DFT results

* vanadium monosulfide (VS) (space group Pmmn, orthorhombic): r2SCAN crystallographic density D_x 4.33 g cm⁻³, energy above the convex hull of competing phases 110 meV per atom, atomization energy per atom 5.02 eV per atom [experimental value: VS (hexagonal, P63/mmc): density 4.89 g/cm³ (theoretical density)]